Simulation summary

Ba2Au7Sn (P-4m2), Zn_Sn center, 1 in 4
functional: DFT (r2SCAN)
lattice constant a: 4.611 Å
lattice constant c: 11.62 Å
mean distance from the doped site to its 8 nearest neighbours: 2.950 Å
change in volume per atom: -0.591 %

Ba4PdCuZn2 (P-6m2), Au_Pd center, 1 in 4
functional: hybrid DFT (HSE06)
density of states within about 0.4 eV of the Fermi level: 0.723 states/eV per atom

VMnFeAl (F-43m)
functional: SCAN+rVV10
remark: doubtful
density of states within about 0.4 eV of the Fermi level: 0.569 states/eV per atom
spin polarisation near the Fermi level: -95.56 %
largest spin moment on one atom: 1.365 μB

Li2HfCl6 (R-3), free-standing 2D crystal, 3 layers
functional: HSE06+D3
electron affinity: 3.43 eV

Ti2O3 (Immm), N_O center (site 1 of 2), 1 in 27
functional: DFT (r2SCAN)
substitution energy: 1.94 eV

Cr2AgS4 (C2/m), (001) surface, 15.8 Å film
functional: DFT (r2SCAN)
density of states within about 0.2 eV of the Fermi level: 0.258 states/eV per atom
spin polarisation near the Fermi level: 95.70 %
largest spin moment on one atom: 2.941 μB

La2STe2(010) surface (Cmc2_1), 8.8 Å film
functional: N12-SX
electron affinity: 2.10 eV

MoWO3 (R3c)
functional: TM
remark: doubtful: it includes the strain energy of another functional's geometry
energy of formation: -1.66 eV/atom

Mg2Ni3O8 (C2/m)
functional: hybrid DFT (HSE06)
computed band gap: 2.58 eV

Y4Al3GaO12 (P-1)
functional: DFT (PBEsol)
volume: 10.3 Å³/atom

Cs4BeP2 (R-3m), neutral Cs vacancy (16-fold site), 28-atom cell
functional: WC
remark: doubtful
net spin moment of the cell: 0.000 μB
largest spin moment on one atom: 0.000 μB

W5CrN6 (P3m1)
functional: hybrid DFT (HSE06)
largest spin moment on one atom: 2.035 μB

K4HClBr2 (P2/m), O substituting for Cl, 1 in 4
functional: hybrid DFT (HSE06)
lattice constant a: 7.772 Å
lattice constant b: 4.481 Å
lattice constant c: 7.762 Å
mean distance from the doped site to its 6 nearest neighbours: 2.971 Å
change in volume per atom: -2.528 %

Ag4Cu3 (R-3m), Va_Cu^{0} center (next to 3 Ag and 9 Cu), 28-atom cell
functional: DFT (r2SCAN)
density of states within about 0.4 eV of the Fermi level: 0.272 states/eV per atom

Ga8As5Sb3 (P-4), Sb_As^{0} center (site 1 of 4), 32-atom cell, from the pure elements
functional: DFT (r2SCAN)
defect formation energy: 0.57 eV

Nb2MnPd (P4/mmm)
functional: DFT (r2SCAN)
volume: 15.3 Å³/atom

LaRhSi (P213), (001) surface, 6.3 Å film
functional: DFT (PBEsol)
work function: 3.41 eV

La7RuPt4 (Cm), Au_Pt center (site 4 of 4), 1 in 12
functional: HSEsol
density of states within about 0.4 eV of the Fermi level: 0.614 states/eV per atom

Ti2NbC2N (I4mm), C_i^{0} center, 30-atom cell
functional: HISS
density of states within about 0.4 eV of the Fermi level: 0.257 states/eV per atom

YFeCrSi2 (I-4m2), (100) surface, 7.7 Å film
functional: WC
computed band gap: 0.00 eV

Li2NiCu9 (P-3m1)
functional: WC
volume: 11.2 Å³/atom

V7Sn (I4/mmm)
functional: vdW-DF3-opt1
density of states within about 0.2 eV of the Fermi level: 1.330 states/eV per atom

Y4HfN5 (I4/m)
functional: PET-OMAD-S (machine-learned potential)
remark: without LO-TO splitting
top optical phonon: 518 cm-1

MoNi5 (F-43m), Fe_Mo center, 1 in 4
functional: HISS
density of states within about 0.4 eV of the Fermi level: 0.293 states/eV per atom
spin polarisation near the Fermi level: 3.76 %
net spin moment of the cell: 18.01 μB
largest spin moment on one atom: 3.637 μB

La4Pt2AuPb (Pmm2)
functional: vdW-DF3-opt1
density of states within about 0.4 eV of the Fermi level: 0.781 states/eV per atom

ZrInTe(100) surface (I4/mmm), 6.0 Å film
functional: DFT (r2SCAN)
remark: doubtful
density of states within about 0.2 eV of the Fermi level: 0.731 states/eV per atom

Ti3W3Al2C4 (P3m1)
functional: r2SCAN+SOC
energy of formation: -0.47 eV/atom

FeRuCo6Ni6 (Amm2)
functional: SevenNet-0 (machine-learned potential)
shear modulus (Hill average): 55.81 GPa
Young's modulus (Hill average): 153.5 GPa
highest zone-centre vibration of the computed cell: 263.8 cm⁻¹
energy of mixing from RuCo3Ni3 and FeCo3Ni3 in the I4mm structure: -13.31 meV/atom
Poisson's ratio (Hill average): 0.375
longitudinal speed of sound in a polycrystal: 5.509 km/s

Ga7AlTe4Se4 (P3m1), Ge_Ga center (site 5 of 7), 1 in 21
functional: DFT-LDA
remark: doubtful: it includes the strain energy of another functional's geometry
substitution energy: 1.20 eV

Ti3Mo2Pt(110) surface (P4/mmm), 4.4 Å film
functional: HISS
remark: doubtful: it includes the strain energy of another functional's geometry
surface energy: 2.47 J/m2

LuCuAs2 (P4/nmm), (100) surface, 9.5 Å film
functional: vdW-DF
work function: 4.41 eV

Na2Cu2CrTe4(010) surface (C2/m), 5.9 Å film
functional: PBEsol+DMFT
largest lasting moment of a d shell in the paramagnet: 4.145 μB
largest instantaneous moment of a d shell: 4.259 μB